When an O atom (bonded to 3 In and 1 Zn; 2.96 Å from the defect) at an O vacancy holding one H (charge +1; as H on metal; the missing O was bonded to 1 In and 3 Zn; nearest metals Zn at 1.9 Å, Zn at 2.3 Å, In at 2.6 Å, Zn at 2.9 Å and Ga at 3.2 Å) in a-InGaZnO4 (cooling rate 270 K/ps) is calculated with r²SCAN (remark: not checked against measurements; a learned potential made the glass; includes a lasting rearrangement of the glass; without the cell's charged background, about 0.2 eV higher per unit of positive charge; with the core hole its sign may differ), the O 1s BE shift (initial state only) vs. mean O BE of the defect-free film is -0.11 eV and the O 1s BE shift (initial state only, same atom, defective minus pristine) is 0.06 eV.